r2SCAN+rVV10 gives GaAsO3 (space group P-1) a shear modulus of 17 GPa and an E of 41 GPa.

HSE06 gives RbSrAlF6 (space group P3m1) an average volume per atom of 15.1 Å^3/atom.

r²SCAN gives YCo$_{13}$ (space group Fm$\bar{3}$c) an average volume per atom of 12.3 Å^3/atom.

r²SCAN gives Au$_{2}$CdBi (space group P$\bar{6}$m2) a ρ of 12.59 g/cc, an energy above the convex hull of competing phases of 26 meV/atom, an E$_{coh}$ of 2.66 eV/atom and a Fermi-level density of states of 0.30 per eV per atom.

r²SCAN predicts that NaTcO(AsO$_{4}$) (space group Pnma) has a net magnetic moment μ of 0.00 μB/atom.

HSE06 gives Cs$_{3}$AcF$_{6}$ (space group R$\bar{3}$) a calculated minimum direct band gap of 7.34 eV.

GGA-PBE predicts that Sc$_{2}$Be$_{15}$Al$_{2}$ (space group R$\bar{3}$m) has a ρ of 2.38 g/cc, an energy above the convex hull of competing phases of 70 meV/atom, an E$_{coh}$ of 3.88 eV/atom and a Fermi-level density of states of 0.19 per eV per atom.

r²SCAN gives Li$_{3}$SnP$_{2}$ (space group P$\bar{3}$m1) a formation energy from the elements of -0.43 eV/atom.